Simulation summary

1. TlCdInBr₆ (space group P312, trigonal), (112̄0) surface plane, film 3.5 angstroms in thickness: PET-OMAD-S (machine-learned potential) surface energy 0.10 J/m²